First-principles data

Q: What does DFT-r2SCAN give for IrCu$_2$Zn$_2$ intermetallic (C2/c)?
A: The σ$_{abs}$/V for a small spherical nanoparticle in water at λ = 400–700 nm is 18 μm²/μm³ and the σ$_{abs}$/V for a small spherical nanoparticle in water at λ = 700–1350 nm is 4.5 μm²/μm³.

Task: estimate the DFT-r2SCAN result for MoIr5Ga4 (P4/mmm).
Answer: σ$_{abs}$/V for a small spherical nanoparticle in water at λ = 400–700 nm 14 μm²/μm³ and σ$_{abs}$/V for a small spherical nanoparticle in water at λ = 700–1350 nm 5.0 μm²/μm³

Q: What does DFT-r2SCAN give for TaAuZn$_2$ intermetallic (P4/mmm)?
A: The σ$_{abs}$/V for a small spherical nanoparticle in water at λ = 400–700 nm is 17 μm²/μm³ and the σ$_{abs}$/V for a small spherical nanoparticle in water at λ = 700–1350 nm is 5.0 μm²/μm³.

Q: What does r²SCAN+rVV10 give for Y5AuTe4 (No. 87)?
A: The σ$_{abs}$/V for a small spherical nanoparticle in water at λ = 400–700 nm is 19 μm²/μm³ and the σ$_{abs}$/V for a small spherical nanoparticle in water at λ = 700–1350 nm is 10 μm²/μm³.

Task: estimate the DFT-r2SCAN result for Sr$_2$Pd$_3$Ag intermetallic (R-3m).
Answer: σ$_{abs}$/V for a small spherical nanoparticle in water at λ = 400–700 nm 20 μm²/μm³ and σ$_{abs}$/V for a small spherical nanoparticle in water at λ = 700–1350 nm 6.9 μm²/μm³

Q: What does DFT-r2SCAN give for Ti$_4$C$_3$P (R-3m)?
A: The σ$_{abs}$/V for a small spherical nanoparticle in water at λ = 400–700 nm is 12 μm²/μm³ and the σ$_{abs}$/V for a small spherical nanoparticle in water at λ = 700–1350 nm is 5.5 μm²/μm³.

Task: estimate the DFT-r2SCAN result for uranium osmium silicide (UOs$_2$Si$_2$) (I4/mmm).
Answer: σ$_{abs}$/V for a small spherical nanoparticle in water at λ = 400–700 nm 13 μm²/μm³ and σ$_{abs}$/V for a small spherical nanoparticle in water at λ = 700–1350 nm 5.9 μm²/μm³

Task: estimate the DFT-r2SCAN result for Sr$_2$Zn$_3$AlSn$_4$ intermetallic (P-4m2).
Answer: σ$_{abs}$/V for a small spherical nanoparticle in water at λ = 400–700 nm 11 μm²/μm³ and σ$_{abs}$/V for a small spherical nanoparticle in water at λ = 700–1350 nm 5.2 μm²/μm³

Q: What does DFT-r2SCAN give for Sr$_2$Pd$_4$AgGa$_3$ intermetallic (P-4m2)?
A: The σ$_{abs}$/V for a small spherical nanoparticle in water at λ = 400–700 nm is 31 μm²/μm³ and the σ$_{abs}$/V for a small spherical nanoparticle in water at λ = 700–1350 nm is 4.5 μm²/μm³.

Task: estimate the DFT-r2SCAN result for Ga$_2$Al$_2$Sn intermetallic (P4/mbm).
Answer: σ$_{abs}$/V for a small spherical nanoparticle in water at λ = 400–700 nm 2.3 μm²/μm³ and σ$_{abs}$/V for a small spherical nanoparticle in water at λ = 700–1350 nm 0.57 μm²/μm³

Task: estimate the DFT-r2SCAN result for barium iridium silicide (BaIrSi$_2$) (R-3m).
Answer: σ$_{abs}$/V for a small spherical nanoparticle in water at λ = 400–700 nm 24 μm²/μm³ and σ$_{abs}$/V for a small spherical nanoparticle in water at λ = 700–1350 nm 9.3 μm²/μm³

Q: What does DFT-r2SCAN give for ScCoNiGa intermetallic (F-43m)?
A: The σ$_{abs}$/V for a small spherical nanoparticle in water at λ = 400–700 nm is 18 μm²/μm³ and the σ$_{abs}$/V for a small spherical nanoparticle in water at λ = 700–1350 nm is 5.4 μm²/μm³.

Q: What does DFT-r2SCAN give for Sr$_2$GaSn$_2$ intermetallic (C2/m)?
A: The σ$_{abs}$/V for a small spherical nanoparticle in water at λ = 400–700 nm is 12 μm²/μm³ and the σ$_{abs}$/V for a small spherical nanoparticle in water at λ = 700–1350 nm is 4.9 μm²/μm³.

Task: estimate the DFT-r2SCAN result for Pd$_8$PTe$_2$ (C2/m).
Answer: σ$_{abs}$/V for a small spherical nanoparticle in water at λ = 400–700 nm 18 μm²/μm³ and σ$_{abs}$/V for a small spherical nanoparticle in water at λ = 700–1350 nm 6.4 μm²/μm³

Task: estimate the DFT-r2SCAN result for half-Heusler MgCuSn.
Answer: σ$_{abs}$/V for a small spherical nanoparticle in water at λ = 400–700 nm 18 μm²/μm³ and σ$_{abs}$/V for a small spherical nanoparticle in water at λ = 700–1350 nm 4.1 μm²/μm³

Q: What does DFT-r2SCAN give for calcium silver silicide (Ca$_2$AgSi$_2$) (C2/m)?
A: The σ$_{abs}$/V for a small spherical nanoparticle in water at λ = 400–700 nm is 12 μm²/μm³ and the σ$_{abs}$/V for a small spherical nanoparticle in water at λ = 700–1350 nm is 6.8 μm²/μm³.

Task: estimate the DFT-r2SCAN result for Ni$_9$RuAl$_2$ intermetallic (P4/mmm).
Answer: σ$_{abs}$/V for a small spherical nanoparticle in water at λ = 400–700 nm 13 μm²/μm³ and σ$_{abs}$/V for a small spherical nanoparticle in water at λ = 700–1350 nm 3.1 μm²/μm³

Task: estimate the DFT-r2SCAN result for ScPd8Sb2 (Immm).
Answer: σ$_{abs}$/V for a small spherical nanoparticle in water at λ = 400–700 nm 16 μm²/μm³ and σ$_{abs}$/V for a small spherical nanoparticle in water at λ = 700–1350 nm 5.0 μm²/μm³

Q: What does DFT-r2SCAN give for antiperovskite Ti3InC (Pm-3m)?
A: The σ$_{abs}$/V for a small spherical nanoparticle in water at λ = 400–700 nm is 11 μm²/μm³ and the σ$_{abs}$/V for a small spherical nanoparticle in water at λ = 700–1350 nm is 4.9 μm²/μm³.

Task: estimate the DFT-r2SCAN result for scandium zinc silicide (ScZnSi) (Pnma).
Answer: σ$_{abs}$/V for a small spherical nanoparticle in water at λ = 400–700 nm 13 μm²/μm³ and σ$_{abs}$/V for a small spherical nanoparticle in water at λ = 700–1350 nm 5.3 μm²/μm³

Task: estimate the DFT-r2SCAN result for scandium titanium tin carbide (ScTiSnC) (P-3m1).
Answer: σ$_{abs}$/V for a small spherical nanoparticle in water at λ = 400–700 nm 14 μm²/μm³ and σ$_{abs}$/V for a small spherical nanoparticle in water at λ = 700–1350 nm 4.5 μm²/μm³

Q: What does DFT-r2SCAN give for CaAu$_4$Al$_2$ intermetallic (I4/mmm)?
A: The σ$_{abs}$/V for a small spherical nanoparticle in water at λ = 400–700 nm is 18 μm²/μm³ and the σ$_{abs}$/V for a small spherical nanoparticle in water at λ = 700–1350 nm is 4.2 μm²/μm³.

Task: estimate the DFT-r2SCAN result for ZrCu$_2$ intermetallic (Cmcm).
Answer: σ$_{abs}$/V for a small spherical nanoparticle in water at λ = 400–700 nm 15 μm²/μm³ and σ$_{abs}$/V for a small spherical nanoparticle in water at λ = 700–1350 nm 4.0 μm²/μm³

Q: What does DFT-r2SCAN give for LaRh$_4$Bi intermetallic (F-43m)?
A: The σ$_{abs}$/V for a small spherical nanoparticle in water at λ = 400–700 nm is 15 μm²/μm³ and the σ$_{abs}$/V for a small spherical nanoparticle in water at λ = 700–1350 nm is 2.9 μm²/μm³.

Task: estimate the DFT-r2SCAN result for LaRhIrGa$_2$ intermetallic (P4/nmm).
Answer: σ$_{abs}$/V for a small spherical nanoparticle in water at λ = 400–700 nm 14 μm²/μm³ and σ$_{abs}$/V for a small spherical nanoparticle in water at λ = 700–1350 nm 5.1 μm²/μm³

Q: What does DFT-r2SCAN give for BaCu$_2$Ga intermetallic (P6$_3$/mmc)?
A: The σ$_{abs}$/V for a small spherical nanoparticle in water at λ = 400–700 nm is 35 μm²/μm³ and the σ$_{abs}$/V for a small spherical nanoparticle in water at λ = 700–1350 nm is 5.6 μm²/μm³.

Task: estimate the DFT-r2SCAN result for CeRhAsN (P4/nmm).
Answer: σ$_{abs}$/V for a small spherical nanoparticle in water at λ = 400–700 nm 14 μm²/μm³ and σ$_{abs}$/V for a small spherical nanoparticle in water at λ = 700–1350 nm 4.5 μm²/μm³

Task: estimate the DFT-r2SCAN result for TaRu6Ga5 (Cmmm).
Answer: σ$_{abs}$/V for a small spherical nanoparticle in water at λ = 400–700 nm 9.3 μm²/μm³ and σ$_{abs}$/V for a small spherical nanoparticle in water at λ = 700–1350 nm 9.6 μm²/μm³

Q: What does DFT-r2SCAN give for SrNiCuGe (R3m)?
A: The σ$_{abs}$/V for a small spherical nanoparticle in water at λ = 400–700 nm is 29 μm²/μm³ and the σ$_{abs}$/V for a small spherical nanoparticle in water at λ = 700–1350 nm is 5.7 μm²/μm³.

Q: What does DFT-r2SCAN give for MgCu2-type CeNi$_2$?
A: The σ$_{abs}$/V for a small spherical nanoparticle in water at λ = 400–700 nm is 9.0 μm²/μm³ and the σ$_{abs}$/V for a small spherical nanoparticle in water at λ = 700–1350 nm is 3.8 μm²/μm³.

Q: What does DFT-r2SCAN give for Ir3Ge4 (C2/m)?
A: The σ$_{abs}$/V for a small spherical nanoparticle in water at λ = 400–700 nm is 11 μm²/μm³ and the σ$_{abs}$/V for a small spherical nanoparticle in water at λ = 700–1350 nm is 7.1 μm²/μm³.

Task: estimate the DFT-r2SCAN result for hafnium ruthenium phosphide (HfRu$_6$P$_4$) (P-6m2).
Answer: σ$_{abs}$/V for a small spherical nanoparticle in water at λ = 400–700 nm 9.6 μm²/μm³ and σ$_{abs}$/V for a small spherical nanoparticle in water at λ = 700–1350 nm 3.6 μm²/μm³